formula & system & theory & remark & enthalpy relative to the separated reactants at 298 K [kJ/mol] \\
\hline
gas-phase ligand-exchange intermediate (reactants NbI5 + Al(CH3)3, products Nb(CH3)I4 + Al(CH3)2I) & on the singlet surface, new bonds made with the old ones still present & ωB97M-V//ωB97X-D3(BJ) & not checked against measurements & -57.4 \\
the reactant complex of the gas-phase ligand exchange WOCl4 + SiH(CH3)3 → WH(O)Cl3 + SiCl(CH3)3 & singlet & ωB97M-V//ωB97X-D3(BJ) & not checked against measurements & -37.3 \\
reactant complex of the gas-phase oxygen transfer WO3 + CO → WO2 + CO2 & multiplicity: singlet & PW6B95-D3(BJ)//ωB97X-D3(BJ) & not checked against measurements & -135.7 \\
pre-reaction complex of the gas-phase oxidative addition PtCl2(CO)2 + CH3OH → PtH(CH3O)Cl2(CO)2 & multiplicity: singlet & r²SCAN-D4//ωB97X-D3(BJ) & not checked against measurements & -23.9 \\
reactant adduct in the vapor-phase ligand-exchange step AlH(CH3)2 + Zn(C2H5)2 → AlH(C2H5)(CH3) + Zn(C2H5)(CH3) & multiplicity: singlet & ωB97M-V//ωB97X-D3(BJ) & not checked against measurements & -86.2 \\
complex of MoO2(C2H5)F with Al(C2H5)2F formed when MoO2F2 and Al(C2H5)3 exchange ligands in the gas phase & multiplicity: singlet & r²SCAN-D4//ωB97X-D3(BJ) & not checked against measurements & -208.3 \\
the reactant complex of the gas-phase protolysis TaF5 + (CH3)2NNH2 → Ta(CH3N(CH3)NH)F4 + HF & singlet & ωB97M-V//ωB97X-D3(BJ) & not checked against measurements & -143.6 \\
pre-reaction adduct for gas-phase formation of MoO(CH3O)Cl3 and SiCl(OSiH3)3 from MoOCl4 and Si(OCH3)(OSiH3)3 & singlet; second reactant: a molecular model of a methoxy group; surface modeled: silica & PW6B95-D3(BJ)//ωB97X-D3(BJ) & not checked against measurements & -68.6 \\
product complex of the gas-phase ligand exchange IrF6 + SiH3N(CH3)2 → Ir(N(CH3)2)F5 + SiH3F & quartet state & r²SCAN-D4//ωB97X-D3(BJ) & not checked against measurements; strong spin-orbit coupling is left out & -226.0 \\
product complex of the gas-phase reaction HfCpCl3 + SiH(OSiH3)3 → HfHCl3 + Si(OSiH3)3(cyclo[CHCHCHCHCH]) & singlet; second reactant: a molecular model of a hydride; surface modeled: silica & PW6B95-D3(BJ)//ωB97X-D3(BJ) & not checked against measurements & 96.2 \\
pre-reactive complex of the abstraction AlH(CH3)2 + OH → AlH(CH2)(CH3) + H2O in the gas phase & doublet spin state & r²SCAN-D4//ωB97X-D3(BJ) & not checked against measurements & -236.9 \\
reactant adduct in the vapor-phase ligand-exchange step IrF6 + BCl3 → IrClF5 + BCl2F & quartet state & PW6B95-D3(BJ)//ωB97X-D3(BJ) & not checked against measurements; strong spin-orbit coupling is left out & 16.6 \\
reactant adduct in the vapor-phase ligand-exchange step PtF6 + AlH(CH3)2 → PtHF5 + Al(CH3)2F & triplet state & PW6B95-D3(BJ)//ωB97X-D3(BJ) & not checked against measurements; strong spin-orbit coupling is left out & -506.3 \\
gas-phase ligand-exchange intermediate (reactants MoO2Cl2 + BH3, products MoH(O)2Cl + BH2Cl) & on the singlet surface, new bonds made with the old ones still present & PBE0-D3(BJ)//ωB97X-D3(BJ) & not checked against measurements & -57.4 \\
gas-phase ligand-exchange intermediate (reactants WF6 + AlCl3, products WClF5 + AlCl2F) & on the singlet surface, new bonds made with the old ones still present & r²SCAN-D4//ωB97X-D3(BJ) & not checked against measurements & -30.4 \\
product adduct of the vapor-phase abstraction step RuF5 + SiH3 → RuF4 + SiH3F & quintet & PBE0-D3(BJ)//ωB97X-D3(BJ) & not checked against measurements & -398.3 \\
the reactant complex of the gas-phase ligand exchange SiH2I2 + AlCl3 → SiHClI2 + AlHCl2 & singlet & ωB97M-V//ωB97X-D3(BJ) & not checked against measurements & -44.6 \\
reactant complex of the gas-phase reaction Hf(N(CH3)2)3Cp + Si(OH)(NH2)3 → Hf(OSi(NH2)3)(N(CH3)2)3 + CpH & singlet; second reactant: a molecular model of a silanol on nitride; surface modeled: silicon nitride & ωB97M-V//ωB97X-D3(BJ) & not checked against measurements & -39.3 \\
complex of MoCl4I with AlClI2 formed when MoCl5 and AlI3 exchange ligands in the gas phase & doublet spin state & ωB97M-V//ωB97X-D3(BJ) & not checked against measurements & -113.0 \\
complex of Sn(CH3)Cl with Al(CH3)2Cl formed when SnCl2 and Al(CH3)3 exchange ligands in the gas phase & multiplicity: singlet & r²SCAN-D4//ωB97X-D3(BJ) & not checked against measurements & -139.8 \\
entrance-channel complex of the gas-phase SiHCl3 + HN(CH3)2 → SiHCl2N(CH3)2 + HCl protolysis & multiplicity: singlet & PBE0-D3(BJ)//ωB97X-D3(BJ) & not checked against measurements & -31.4 \\
entrance-channel complex of the gas-phase AlH(CH3)2 + HCOOH → Al(HCOO)(CH3)2 + H2 protolysis & multiplicity: singlet & ωB97M-V//ωB97X-D3(BJ) & not checked against measurements & -103.3 \\
reactant adduct in the vapor-phase ligand-exchange step Zn(C2H5)2 + Al(CH3)3 → Zn(C2H5)(CH3) + Al(C2H5)(CH3)2 & multiplicity: singlet & ωB97M-V//ωB97X-D3(BJ) & not checked against measurements & -39.7 \\
product complex of the gas-phase abstraction MoH2Cp2 + H → MoHCp2 + H2 & doublet spin state & PBE0-D3(BJ)//ωB97X-D3(BJ) & not checked against measurements & -145.5 \\
complex of AlH(CH3)Cl with AlH2(CH3) formed when Al(CH3)2Cl and AlH3 exchange ligands in the gas phase & multiplicity: singlet & PBE0-D3(BJ)//ωB97X-D3(BJ) & not checked against measurements & -140.2 \\
intermediate of the gas-phase ligand exchange Rh(acac)(cod) + AlH3 → RhH(cod) + AlH2(acac) & singlet, with both the old and the new bonds; acac: acetylacetonate, cod: 1,5-cyclooctadiene & r²SCAN-D4//ωB97X-D3(BJ) & not checked against measurements & -148.8 \\
the reactant complex of the gas-phase oxidative addition W(CO)5 + H2O → WH(OH)(CO)5 & singlet & r²SCAN-D4//ωB97X-D3(BJ) & not checked against measurements & -89.4 \\
reactant complex of the gas-phase protolysis Al(N(CH3)2)3 + HCOOH → Al(N(CH3)2)2(HCOO) + HN(CH3)2 & multiplicity: singlet & ωB97M-V//ωB97X-D3(BJ) & not checked against measurements & -32.5 \\
pre-reactive complex of the abstraction HfCl4 + SiCl3 → HfCl3 + SiCl4 in the gas phase & doublet spin state & PBE0-D3(BJ)//ωB97X-D3(BJ) & not checked against measurements; strong spin-orbit coupling is left out & -25.1 \\
product complex of the gas-phase protolysis Ir(acac)(cod) + HCl → Ir(cod)Cl + Hacac & singlet; Hacac: acetylacetone (enol), acac: acetylacetonate, cod: 1,5-cyclooctadiene & ωB97M-V//ωB97X-D3(BJ) & not checked against measurements & -44.4 \\
product complex of the gas-phase reaction Hf(N(CH3)2)3Cp + SiH3NHSiH3 → Hf(N(SiH3)2)(N(CH3)2)2Cp + HN(CH3)2 & singlet; second reactant: a molecular model of an imide bridge; surface modeled: silicon nitride & PW6B95-D3(BJ)//ωB97X-D3(BJ) & not checked against measurements & -75.9 \\
reactant adduct in the vapor-phase ligand-exchange step IrF6 + SiH2Cl2 → IrClF5 + SiH2ClF & quartet state & ωB97M-V//ωB97X-D3(BJ) & not checked against measurements; strong spin-orbit coupling is left out & 16.3 \\